Calculated properties

When a pair made of Sn on a lattice site and Pt on a lattice site in Si (charge -1, spin 1/2, about C1 symmetry, nucleus: Pt with 3 Si at 2.31 Å and 1 Sn at 2.56 Å, part of the defect and with the most spin) is calculated with DFT-HSE06 (remark: transition-metal guests' couplings missed their lab check; sensitive to the k-mesh; much of the isotropic part may be the PAW potential's error; rough, as it's sensitive to the k-mesh; the orbital term is left out, and may be large), the isotropic hyperfine interaction a_iso with platinum-195 is -249 MHz.
When an N atom (bonded to 2 C and Hf; N-C 1.45 Å, N-Hf 2.04 Å) of intact adsorbed Hf(NEtMe)4 on bare Cu(111) (coverage 0.67 per nm²) is calculated with r²SCAN on r²SCAN+rVV10 geometries, the Bader atomic charge q(N) in the electronic ground state is -1.27 e, the final-state Bader charge of N, including the core-hole charge is -1.20 e and the adsorbate's uptake of Bader electrons in response to core ionisation (overstates the charge transfer) is 0.47.
When SiH₃CH₃* → CH₃* + SiH₃* on iPr-amd-precovered (1.3 nm⁻²) Co/Si-terminated CoSi(100) (1.56 nm² cell, iPr-amd: N,N'-diisopropylacetamidinate) is calculated with r²SCAN+rVV10//rev-vdW-DF2 (remark: not checked against measurements; it may split as it lands; the slab's lower magnetic state isn't used), the reaction energy relative to isolated adsorbed species, without coadsorbate interactions is -0.27 eV.
We ran r²SCAN+rVV10 on the etch step (*O)Si(OH)3 + H2O(g) + H2O(g) → *OH + H2O(g) + Si(OH)4(g) (H2O breaking the last Si-O back bond, with a second H2O as the proton's relay; once the site has reacted with 2 H2O) on amorphous SiO₂ slab terminated with OH at an areal density of 4.1 nm⁻² (at the silicon atom originally bound to oxygen at 1.62, 1.63, 1.63 and 1.63 Å, with the 1.63 Å bond being cleaved, 1.45 nm² slab model) (remark: one patch of a glass that a learned potential made; one site of one small amorphous model; the surface is metastable, as it has a lower form) and found that its change in perpendicular dipole moment per cell from the starting surface to the end of the step (positive towards the vacuum, any evolved gas removed) is -0.08 e Å.
We ran rev-vdW-DF2 on interstitial Ru inside the layer in free-standing monolayer 2H-WSe2 and found that its lowest-energy charge state for a mid-gap Fermi level is 0.00 e.
When the band of the Si-Si stretch of SiH2 bonded to two Si (mixed with the Si-Si stretch of SiH3 bonded to Si; one mode per cell) at the reacting site after the step Si2H6(g) → Si2H5* + H* (at the two atoms of one dimer (bare Si and bare Si)) on clean Si₀.₅Ge₀.₅(001)-(2×1) surface (A_cell = 2.5 nm²) is calculated with r²SCAN+rVV10 (remark: not checked against measurements; the product may have lower forms), the infrared band strength per cell for out-of-plane polarisation is 0.2 km/mol.
We ran RPBE on rescaled r²SCAN geometries on B interstitial migration in molybdenum silicide MoSi₂ [No. 139] (remark: not checked against measurements) and found that its migration barrier for 3D diffusion without ZPE correction is 2.51 eV and its Em for 3D diffusion (incl. r2SCAN ZPE) is 2.46 eV.
We ran harmonic transition-state theory on r²SCAN+rVV10//rev-vdW-DF2 on SiCl₄* → SiCl₃* + Cl* on Si/Ti-terminated Ti₅Si₃(0001) (remark: the same calculation in rev-vdW-DF2 missed its lab check on barriers; run without spin, with rev-vdW-DF2's change with spin added; the program warned about an electronic state; the barrier may be too low, as DFT didn't follow the whole path) and found that its log10 k_fwd (s⁻¹) at 200 °C is 12.1, its log10 k_fwd (s⁻¹) at 300 °C is 12.1, its log10 k_fwd (s⁻¹) at 400 °C is 12.1, its log10(k_rev/s⁻¹) at 300 °C, per site at unit coverages is -10.1 and its log₁₀ of the surface reaction probability per collision from the gas phase at 300 °C is 0.0.
When an extra Rh atom in OSG (SiCOH) in which one quarter of the bridges are CH₂ (charge q = 0, average of all cells) is calculated with DFT-r2SCAN (remark: not checked against measurements; the glass is a bond-switching model), the energy barrier to migrate 10 Å from the most stable site is 1.24 eV.
When an extra Ta atom in organosilicate glass (SiCOH) with CH2 as a quarter of its bridges (charge 0, mean over cells' lowest sites) is calculated with DD-PBE0 on r²SCAN geometries (remark: not checked against measurements; the glass is a bond-switching model), the solution energy (atomic Ta reference) is -3.47 eV.
We ran PBEsol on HSE06 geometries on a pair made of a substitutional Ga impurity at the Hf site and a substitutional F impurity at the O site in ordered Hf₀.₅Zr₀.₅O₂ [No. 7] (polar orthorhombic phase, Hf and Zr in alternate (001) planes, charge -1, spin 1/2, on the O site with 2 Hf and 1 Zr at a mean 2.11 Å, about C1 symmetry, nucleus: Ga with 3 O at 1.97 to 2.00 Å, part of the defect and with the most spin) (remark: this charge is never the stable one; the isotropic part lacks core polarization) and found that its gallium-69 contact hyperfine constant is 6673 MHz and its ⁶⁹Ga anisotropic hyperfine parameter b (A∥ = a + 2b) is 35.4 MHz.
We ran r²SCAN+rVV10 with HSE06 band edges + a hydrogenic model with r²SCAN's band mass on a substitutional Be impurity at the Ga site in gallium antimonide GaSb (remark: an unsure finite-size correction; spin-orbit coupling matters here, and is left out; this method missed its lab check) and found that its (0/-) thermodynamic transition level above the valence band edge is 0.02 eV and its (0/-) thermodynamic transition level below the conduction band edge is 0.86 eV.
We ran HISS on a pair made of a substitutional P impurity at the Si site and a substitutional P impurity at the C site in 4H-SiC (at the h site of C and the k site of Si, spin moment 1 μB in charge state +1 and 0 μB in charge state 0) (remark: one charge is never the lowest (negative U)) and found that its mass-weighted displacement ΔQ between charge states +1 and 0 is 1.65 amu^½ Å and its largest atom displacement on changing charge state, +1/0 is 0.27 Å.
When interstitial H in a stack of monoclinic HfO2(010) between Mo(110) electrodes (7.6 Å from the electrode's outer plane at interface 1, in the monoclinic HfO2, 9.4×10¹³ per cm²) is calculated with DFT-r2SCAN (remark: one site in one model), the defect charge state q at the Fermi level of the electrode is -1 e, the number of electrons donated to the metal gate by the defect, Bader partitioning is -0.23, the qB(H), the net Bader charge is -0.52 e and the minimum bond length at the H atom (H–Hf bond) is 1.930 Å.
We ran r²SCAN on HSE06 geometries on a pair made of a substitutional Si impurity at the Zr site and a substitutional Nb impurity at the Zr site in monoclinic ZrO₂ [No. 14] (charge 0, spin 1/2, about C1 symmetry, nucleus: Zr with 7 O at 2.03 to 2.36 Å, 3.5 Å from the atom with the most spin) (remark: hardly checked against measurements for such a metal; the isotropic part lacks core polarization; in a test radical the isotropic part was over 25% off the all-electron value) and found that its ⁹¹Zr dipolar hyperfine term T (A∥ = a_iso + 2T) is -0.51 MHz.
When a pair made of a substitutional Y impurity at the Ge site and a substitutional Y impurity at the Ge site in hexagonal GeO₂ (charge -1, spin 1/2, about C1 symmetry, nucleus: Y with 7 O at 2.09 to 3.01 Å, part of the defect, 4.74 Å from the atom with the most spin) is calculated with r²SCAN on HSE06 geometries (remark: this charge is never the stable one), the Voronoi atomic spin population ρ is 0.002 electrons.
When the ligand transfer F* + SiCl4 → Cl* + SiFCl3, which hands Cl to a top Al atom (originally bonded to 5 F) on α-AlF₃(011̄2) at the pentacoordinated surface site (A = 1.92 nm² per surface cell) is calculated with rev-vdW-DF2//r²SCAN+rVV10 (remark: not checked against measurements), the energy of the deepest well located, relative to the separated reactants is -1.07 eV.
When the reaction SiH₂I₂* → SiHI₂* + H* on Ni-terminated δ-Ni₂Si(100) (axes b < a < c) precovered with 2.9 PF₃ per nm² (lateral cell area: 1.05 nm²) is calculated with harmonic transition-state theory on rev-vdW-DF2 (remark: this method missed its lab check on clean surfaces' barriers; the layer rearranges into a higher form than its reference, and a lower one may exist), the log10(k_rev/s⁻¹) at 300 °C, per site at unit coverages is 10.3 and the log10 of the unblocked reaction probability per gas-surface encounter at 300 °C (no blocking by the layer) is 0.0.
We ran DFT-HSE06 on Ce on Ga's site in zinc-blende GaP [F-43m] (remark: not checked against measurements) and found that its most positive stable charge is 1 e and its lowest stable defect charge state is 0.00 e.
When Y on Al's site next to a vacancy of Al in wurtzite AlN [P63mc] (charge -1, spin 1, about Cs symmetry, nucleus: Al with 4 N at 1.86 to 1.89 Å, 1.86 Å from the atom with the most spin, mean of 2 alike) is calculated with DFT-HSE06 (remark: the isotropic part lacks core polarization), the principal ²⁷Al hyperfine coupling of smallest magnitude is -13.3 MHz, the intermediate-magnitude principal component of A(²⁷Al) is -14.5 MHz and the largest-magnitude principal component of A(²⁷Al) is -14.6 MHz.
We ran binary-encounter-Bethe (BEB) theory on G0W0 levels//ωB97X-D3(BJ) on gaseous AsH(OH) (name: hydrido(hydroxo)arsenic) (remark: not checked against measurements) and found that its k_ion (Maxwellian electrons, kBT = 2 eV) is 2.9e-16 m³/s, its k_ion (Maxwellian electrons, kBT = 3 eV) is 1.9e-15 m³/s, its k_ion (Maxwellian electrons, kBT = 5 eV) is 1.1e-14 m³/s and its k_ion (Maxwellian electrons, kBT = 10 eV) is 4.9e-14 m³/s.
When TiCl on Al(CH₃)-covered, Al-terminated Al₃Ti(110) (Al(CH₃) coverage 5.7 nm⁻²) (lateral cell area: 1.4 nm²) is calculated with optB88-vdW//rev-vdW-DF2 (remark: the same calculation in rev-vdW-DF2 missed its lab check on clean surfaces; the layer has a lower arrangement that the search missed; the search may have missed a lower arrangement of the layer), the reaction energy of formation from solid titanium, gaseous HCl and gaseous H₂ is -2.12 eV and the change in E_ads with respect to the pristine surface (positive = less strongly bound) is -0.50 eV.
We ran DFT-HSE06 on an N dangling bond (backed by three Ga) with O in place of the N near the interface of Si3N4 on the polar faces of GaN (1.1 Å into the GaN from interface 2, the N face, (000-1), of GaN against Si3N4) (remark: one site in one model; shallow levels aren't counted; the carrier is trapped on other atoms nearby) and found that its stable charge state at the VBM of GaN is 1 e and its equilibrium charge state with EF at the conduction band edge of GaN is 0.00 e.
When gaseous ZrCl3(NMe2) (name: trichloro(dimethylamido)zirconium) is calculated with binary-encounter-Bethe (BEB) theory on G0W0 levels//ωB97X-D3(BJ) (remark: not checked against measurements), the total electron-impact ionization cross section at 70 eV is 22.7 Å², the total electron-impact ionization cross section at 100 eV is 21.9 Å², the total electron-impact ionization cross section at 200 eV is 17.1 Å², the total electron-impact ionization cross section at 500 eV is 9.91 Å² and the total electron-impact ionization cross section at 1000 eV is 5.97 Å².